DFT results

Sr6Pt2Au [P-31m], ε_biax = +2.4% in the (0001) plane, all other strains zero | r2SCAN | E(ε) − E(0): 8.492 meV atom⁻¹ | half-trace of the in-plane stress tensor (compression negative): 1.419 GPa